Simulation summary

Ti4NbN4 in I4/m by WC => density of states within about 0.2 eV of the Fermi level 0.483 states/eV per atom
MoW5Ir4Ni2 in Cm, +2.4% (001) biaxial strain by r2SCAN => volume 15 Å³ per atom
In4PSb3 in R3m, -2.25% [0001] uniaxial strain by rMS-RPBEl => computed band gap 0.0 eV
iridium dioxide in P42/mnm, under +2.25% shear between [100] and [001] by PBEsol => density of states within about 0.2 eV of the Fermi level 0.469 states/eV per atom, energy relative to the unstrained cell 1.863 meV/atom, shear stress 2.526 GPa
SrCu2GeSe4 in I-42m by r2SCAN => volume 24 Å³ per atom
rhombohedral KNbO3 in R3m, +2.25% shear strain between [11-20] and [1-100] by HSE06 => mean distance to the nearest neighbour 2.041 Å, shortest distance from K to its first shell of neighbours 2.726 Å, longest distance from K to its first shell of neighbours 2.948 Å
Rb3KIn4Bi4H4 in R3m by r2SCAN (remark: doubtful: the gap is so narrow that the bands may be inverted) => mean electron effective mass 0.02 electron masses
Zn4ScGaO7 in P63/mmc by MACE-MPA-0+D3(BJ) (machine-learned potential) (remark: without LO-TO splitting) => highest zone-center phonon frequency 610 cm⁻¹